| compound | symmetry | case | functional | remark | formation energy E_f [eV] |
|---|---|---|---|---|---|
| trigonal W2MoS5Te | P3m1 | neutral V_Mo, 36-site supercell, all Δμ = 0 relative to the elemental phases | optB86b-vdW | doubtful: it includes the strain energy of another functional's geometry | 6.6 |
| trigonal B6P2AsSb3 | P3m1 | neutral V_B (next to 3 As and 1 Sb), 48-site supercell, all Δμ = 0 relative to the elemental phases | PET-OMat-S (machine-learned potential) | - | 1.2 |
| Rh4PtAl5 | P4/mmm | neutral Rh vacancy (site 1 of 2), 40-atom cell, from the pure elements | BLYP | doubtful: it includes the strain energy of another functional's geometry | 1.4 |
| hexagonal La2PdAs2 | P63/mmc | neutral La_Pd, 30-site supercell, all Δμ = 0 relative to the elemental phases | DFT (PBEsol) | - | 2.3 |
| tetragonal ZnAl5S8 | I-4m2 | neutral V_S (next to 3 Al and 1 Zn), 28-site supercell, all Δμ = 0 relative to the elemental phases | BEEF-vdW | doubtful: it includes the strain energy of another functional's geometry | 2.8 |
| trigonal TiSn3S6Te2 | P3m1 | neutral Te_i, 36-site supercell, all Δμ = 0 relative to the elemental phases | rVV10 | doubtful: the cells may differ in a second way, such as a distortion that only some of them made, so their differences needn't come from the stated change | 1.6 |
| tetragonal BaZnIn6 | P4/mmm | neutral V_In (next to 5 In), 32-site supercell, all Δμ = 0 relative to the elemental phases | r2SCAN+rVV10 | - | 0.4 |
| trigonal HfOsAs | P31m | neutral V_Hf, 27-site supercell, all Δμ = 0 relative to the elemental phases | optB88-vdW | doubtful: it includes the strain energy of another functional's geometry | 0.5 |